Simulation summary

As substitution for Si at the Si-terminated NiSi2(111) ∥ O-terminated α-quartz SiO2(0001) CSL interface, one impurity atom per 0.88 nm², near-coincidence match of 7:4 surface cells, in-plane rotation 19.1°, misfit accommodated by straining SiO2 2.4% and 2.4% by r2SCAN (remark: not checked against measurements; an idealized interface, with no sites tried inside the SiO2; the partner has distorted; the conductor would break within itself first; the bare oxygen-rich face may have a lower form) => E_seg^FS, substitutional solute from bulk NiSi2 to the NiSi2 fracture surface (negative = bound) -2.00 eV
Cu substituting for Ni at the coincidence interface of Si-terminated NiSi2(111) with Ti-terminated TiN(111), one solute atom per 0.88 nm², matched at 7:12 surface cells, rotated by 10.9°, TiN strained by -2.8% and -2.8% by r2SCAN (remark: not checked against measurements; an idealized interface, with no sites tried inside the TiN; the conductor would break within itself first) => E_seg^FS, substitutional solute from bulk NiSi2 to the NiSi2 fracture surface (negative = bound) -0.45 eV